Simulation summary

DFT-PBEsol run on CoNiAg2 [P-6m2] finished: volume per atom = 13.7 Å3/atom
DFT-HSE06 run on AlPdLu [Pnma, no. 62] finished: volume per atom = 19.1 Å3/atom
DFT-HSE06 run on ScO₂ [C2/m, no. 12], under biaxial strain of +2.4% in the (001) plane finished: volume per atom = 10.7 Å3/atom
DFT-r2SCAN run on USrCa₂O₆ [R-3, no. 148] finished: volume per atom = 15.8 Å3/atom